Within PBE0-D3(BJ)//ωB97X-D3(BJ), the gas-phase dissociation YEt2(OH) → YEt(OH) + C2H5 (remark: not checked against measurements) is found to have a bond dissociation energy at 0 K of 2.56 eV.
the gas-phase dissociation PtMe3(NH2) → PtMe3 + NH2 was studied in B2GP-PLYP-D3(BJ)//ωB97X-D3(BJ) (remark: not checked against measurements), where its bond dissociation energy at 0 K equals 2.64 eV.
Within B2GP-PLYP-D3(BJ)//ωB97X-D3(BJ), the gas-phase dissociation SeCl(NEt2) → SeCl + NEt2 (remark: not checked against measurements) is found to have a bond dissociation energy at 0 K of 2.35 eV.
the gas-phase dissociation SbCl3(OMe2) → SbCl2(OMe2) + Cl was studied in B2GP-PLYP-D3(BJ)//ωB97X-D3(BJ) (remark: not checked against measurements), where its bond dissociation energy at 0 K equals 3.38 eV.
Within PBE0-D3(BJ)//ωB97X-D3(BJ), the gas-phase dissociation VH(OEt)3 → V(OEt)3 + H (remark: not checked against measurements) is found to have a bond dissociation energy at 0 K of 2.07 eV.
the gas-phase dissociation Pt(MeCp)Me2(NH2) → Pt(MeCp)Me(NH2) + CH3 was studied in PBE0-D3(BJ)//ωB97X-D3(BJ) (remark: not checked against measurements), where its bond dissociation energy at 0 K equals 1.83 eV.
Within B2GP-PLYP-D3(BJ)//ωB97X-D3(BJ), the gas-phase dissociation Hf(OMe)4(thf) → Hf(OMe)4 + THF (thf: tetrahydrofuran) (remark: not checked against measurements) is found to have a bond dissociation energy at 0 K of 0.61 eV.
the gas-phase dissociation LaCl2(OiPr) → LaCl2 + OiPr was studied in CCSD(T)//ωB97X-D3(BJ) (remark: not checked against measurements), where its bond dissociation energy at 0 K equals 5.18 eV.
Within B2GP-PLYP-D3(BJ)//ωB97X-D3(BJ), the gas-phase dissociation SbMe2(tBu) → SbMe(tBu) + CH3 (remark: not checked against measurements) is found to have a bond dissociation energy at 0 K of 2.46 eV.
Within ωB97M-V//ωB97X-D3(BJ), the gas-phase dissociation Fe(CO)3(py) → Fe(CO)2(py) + CO (py: pyridine) (remark: not checked against measurements; spin-contaminated) is found to have a bond dissociation energy at 0 K of 1.31 eV.
the gas-phase dissociation MgCp(vinyl) → MgCp + C2H3 was studied in CCSD(T)//ωB97X-D3(BJ) (remark: not checked against measurements), where its bond dissociation energy at 0 K equals 3.12 eV.
the gas-phase dissociation MnCp(CO)2(PH3) → Mn(CO)2(PH3) + Cp was studied in PBE0-D3(BJ)//ωB97X-D3(BJ) (remark: not checked against measurements; the double hybrid and the other functionals disagree), where its bond dissociation energy at 0 K equals 4.27 eV.
the gas-phase dissociation NbF4(NHtBu) → NbF3(NHtBu) + F was studied in r2SCAN-D4//ωB97X-D3(BJ) (remark: not checked against measurements), where its bond dissociation energy at 0 K equals 5.44 eV.
the gas-phase dissociation La(SiMe3)Cl2 → La(SiMe3)Cl + Cl was studied in ωB97M-V//ωB97X-D3(BJ) (remark: not checked against measurements), where its bond dissociation energy at 0 K equals 5.64 eV.
gas-phase Fe(C6H6)(C4H6) fragmentation yielding Fe(C4H6) and C6H6 (ligand: butadiene) was studied in PBE0-D3(BJ)//ωB97X-D3(BJ) (remark: not checked against measurements; the double hybrid and the other functionals disagree), where its bond dissociation energy at 0 K equals 1.41 eV.
the gas-phase dissociation ZrCp(OH)2 → Zr(OH)2 + Cp was studied in CCSD(T)//ωB97X-D3(BJ) (remark: not checked against measurements; a ground state's spin is unsure), where its bond dissociation energy at 0 K equals 4.72 eV.
gas-phase Ni(CO)3(OH2) fragmentation yielding Ni(CO)3 and H2O was studied in CCSD(T)//ωB97X-D3(BJ) (remark: not checked against measurements; some of this molecule's thresholds have a large triples correction), where its bond dissociation energy at 0 K equals 0.33 eV.